Simulation summary

According to r2SCAN, an O atom (bonded to 3 In and 1 Zn; 3.30 Å from the defect) at interstitial H (charge -1; as H on metal; nearest metals In at 1.8 Å, In at 2.0 Å, In at 2.4 Å, In at 3.2 Å and In at 3.6 Å) in non-crystalline In–Ga–Zn oxide with [In]:[Ga]:[Zn] = 4:1:1 (remark: such values missed their lab check; a learned potential made the glass; the structure isn't a minimum in HSE06; usually not the lowest form at this charge; includes a lasting rearrangement of the glass) has a quadrupole coupling C_Q of ¹⁷O of 2.88 MHz and a field-gradient asymmetry η of 0.44.